{"compound": "the gas-phase dissociative electron attachment e⁻ + Hguan → (CH3)2NC(NH)NCH(CH3)2 + iPr⁻", "system": "parent molecule: N,N'-diisopropyl-N'',N''-dimethylguanidine", "method": "B2GP-PLYP-D3(BJ)//ωB97X-D3(BJ)", "remark": "not checked against measurements", "thermodynamic energy threshold E_thr at 0 K [eV]": 3.67}
{"compound": "diamond cubic Si", "system": "complex formed by C on a lattice site and Co at an interstitial site, charge 0, spin 1/2, about C2v symmetry, nucleus: Co with 9 Si at 2.34 to 2.66 Å, part of the defect and with the most spin", "method": "r2SCAN on HSE06 geometries", "remark": "not checked against measurements", "⁵⁹Co NQCC [MHz]": -96.7}
{"compound": "gas-phase reaction Cu(acac)(PH3) → Cu(acac) + PH3", "system": "acac: acetylacetonato", "method": "a collision-limit estimate on ωB97M(2)//PBE0-D3(BJ)", "remark": "not checked against measurements", "maximum possible log10 k∞ at 200 °C, k∞ in s⁻¹": 0.2, "maximum possible log10 k∞ at 300 °C, k∞ in s⁻¹": 3.1, "maximum possible log10 k∞ at 400 °C, k∞ in s⁻¹": 5.1}
{"compound": "carbon interstitial impurity at the Σ3 (112)[1-10] symmetric tilt grain boundary of CsCl-type RuAl", "system": "most energetically favourable site, 1 impurity atom per 0.87 nm²", "method": "r²SCAN", "remark": "the host has moments that may be an artifact", "shortest C-Ru distance from the solute [angstrom]": 1.95, "shortest C-Al distance from the solute [angstrom]": 2.02, "Bader charge of the carbon solute [e]": -1.52, "atomic volume of the C solute (Voronoi) [Å3]": 8.1}
{"compound": "MeSH adsorbed on bare C54-TiSi2(001)", "system": "coverage 0.64 per nm², intact", "method": "r2SCAN+rVV10", "remark": "the thin slab distorts; the surface is metastable, as it has a lower form", "slab deformation energy [eV]": 0.03, "adsorbate deformation energy [eV]": 0.01, "interaction energy of adsorbate and substrate frozen in their adsorbed geometries [eV]": -1.21, "dispersion component of the adsorption energy from the nonlocal correlation functional [eV]": -0.24, "ΔZPE of adsorption [eV]": 0.04, "maximum adsorbate vibrational wavenumber (harmonic approximation) [cm⁻¹]": 3140}
{"compound": "a 6-atom Ni cluster on bare tetragonal W2N(001), of the β-Mo2N type", "system": "lowest form found, unreacted with the surface", "method": "r2SCAN+rVV10", "remark": "this method missed its lab check; rests on an intact structure that is metastable against reacting with the surface; the slab's magnetism may be an artefact; the surface is metastable, as it has a lower form; the flat form isn't level", "energy released per atom when isolated adatoms aggregate into the cluster (positive if exothermic) [eV]": 0.11, "single-atom removal energy, referenced to an isolated adatom on the surface [eV]": 0.00, "formation energy per atom relative to the bulk metal [eV]": 0.24, "energy released per atom on forming the adsorbed cluster from free gas-phase atoms (positive if exothermic) [eV]": 4.60, "energy to split into supported clusters of 4 and 2 atoms [eV]": 0.94, "energy to split into supported clusters of 3 and 3 atoms [eV]": 0.26}
{"compound": "Cu(111) with adsorbed AlH2I", "method": "r2SCAN+rVV10//rev-vdW-DF2", "remark": "the same calculation in rev-vdW-DF2 missed its lab check", "ΔE_ads (negative for stable adsorption) [eV]": -2.47, "E_f [reference phases: Al(s), HI(g), H2(g)] [eV]": -2.46}
{"compound": "β-Si3N4(0001) with 6.0 × 10¹⁴ NH2/cm² and 6.0 × 10¹⁴ NH/cm²", "system": "etch step (*N)2(*NH)Si(OH) + HF(g) → (*N)2SiF(OH)···*NH2 (HF adding across the Si-N back bond (to *NH)), 1.50 nm² slab model", "method": "r2SCAN+rVV10", "newly formed Si–F bond distance in the product state [angstrom]": 1.77, "newly formed N–H bond distance in the product state [angstrom]": 1.04}
{"compound": "W(110) with adsorbed W(CO)2", "method": "optB88-vdW//rev-vdW-DF2", "remark": "the same calculation in rev-vdW-DF2 missed its lab check", "energy of formation from W(s), CH4(g), H2O(g) and H2(g) [eV]": 1.72}
{"compound": "aqueous-phase Si–N bond cleavage by H2O in the silicon nitride model cluster Si(NH2)2F-NHSiH3", "system": "no further explicit waters, etchant at 1 mol/L, associative path", "method": "ωB97M-V/SMD//B3LYP-D4", "remark": "this method missed its lab check", "ΔE_elec of the product complex vs. separated reactants [kJ mol⁻¹]": -52.3}
{"compound": "Hf(OMe)4 adsorbed on bare Mo(110)", "system": "undissociated, 0.89 molecules/nm²", "method": "vdW-DF2", "remark": "the same calculation in r2SCAN+rVV10 missed its lab check; counts from the monomer, though the vapour can be largely dimers", "binding energy to the surface (negative if bound) [eV]": -2.03}
{"compound": "Y on the Zr sublattice paired with a missing O atom at the 180° ferroelectric domain wall on (010) in polar orthorhombic (Pca2₁) ZrO2", "system": "no sign change of the tetragonal order parameter at the wall, polar sheets in register, charge +1 defect at (x, y, z) = (0, 0, 0) and (-0.25, -0.25, -0.25) of the nonpolar parent cell, 3-fold O site, one such defect every 54 Å² of wall", "method": "PBEsol on r2SCAN+rVV10 geometries", "remark": "not checked against measurements; the defect's form is only metastable; the wall slides freely from some places; uncorrected for its images' field, which can attract the wall", "Eb to the domain wall (positive if attractive) [eV]": 1.122}